DFT results

- gaseous Ni(OH)(dmap)⁺, doublet, cation of: (1-dimethylamino-2-propoxo)(hydroxo)nickel: B2GP-PLYP-D3(BJ)//ωB97X-D3(BJ) (remark: spin-contaminated) E$_{elec}$(S = 3/2) − E$_{elec}$(S = 1/2) 0.73 eV
- gaseous CoCp(CO)(py)⁻, doublet, anion of: carbonyl(cyclopentadienyl)(pyridine)cobalt: PBE0-D3(BJ)//ωB97X-D3(BJ) E$_{elec}$(S = 3/2) − E$_{elec}$(S = 1/2) 0.21 eV
- gaseous CoCp(CO)(py)⁺, doublet, cation of: carbonyl(cyclopentadienyl)(pyridine)cobalt: ωB97M-V//ωB97X-D3(BJ) E$_{elec}$(S = 3/2) − E$_{elec}$(S = 1/2) 0.48 eV
- gaseous CoCp(CO)(NCMe)⁺, doublet, cation of: (acetonitrile)(carbonyl)(cyclopentadienyl)cobalt: PBE0-D3(BJ)//ωB97X-D3(BJ) E$_{elec}$(S = 3/2) − E$_{elec}$(S = 1/2) 0.52 eV
- gaseous Ni(Me-amd)2⁺, doublet, cation of: bis(N,N'-dimethylacetamidinato)nickel: B2GP-PLYP-D3(BJ)//ωB97X-D3(BJ) (remark: spin-contaminated; an electronic state is unsure) E$_{elec}$(S = 3/2) − E$_{elec}$(S = 1/2) 0.51 eV
- gaseous Ni(OH)(hfac)⁻, doublet, anion of: (hexafluoroacetylacetonato)(hydroxo)nickel: B2GP-PLYP-D3(BJ)//ωB97X-D3(BJ) E$_{elec}$(S = 3/2) − E$_{elec}$(S = 1/2) 0.74 eV